Calculated properties

Within HSE06, Rb6NbP4 in P63mc is found to have a sizes of the largest moments within atomic spheres (P) of 0.16 μB and a sizes of the largest moments within atomic spheres (Nb) of 0.11 μB. Within HSE06, BeMnSi2O6 in C2/c is found to have a sizes of the largest moments within atomic spheres (Mn) of 4.21 μB. palladium vanadium oxide (PdVO$_{4}$) in I4$_{1}$md, No. 109 was studied in HSE06, where its sizes of the largest moments within atomic spheres (V) equals 0.77 μB. Within HSE06, titanium vanadium molybdenum oxide (TiVMoO$_{6}$) in P4$_{2}$nm, No. 102 is found to have a sizes of the largest moments within atomic spheres (V) of 1.49 μB and a sizes of the largest moments within atomic spheres (Mo) of 0.55 μB. Within HSE06, Fe$_{7}$MnSr$_{7}$BaO$_{24}$ in R3m, No. 160 is found to have a sizes of the largest moments within atomic spheres (Fe) of 3.63 μB and a sizes of the largest moments within atomic spheres (Mn) of 2.88 μB. bismuth manganese oxide (BiMn$_{7}$O$_{12}$) in C2/m, No. 12 was studied in HSE06, where its sizes of the largest moments within atomic spheres (Mn) equals 3.45 μB. V(PO4)(OH) in C2/c was studied in HSE06, where its sizes of the largest moments within atomic spheres (V) equals 0.81 μB. Within HSE06, strontium iron gallium oxide (Sr$_{3}$Fe$_{2}$GaO$_{9}$) in P-3m1, No. 164 is found to have a sizes of the largest moments within atomic spheres (Fe) of 3.27 μB.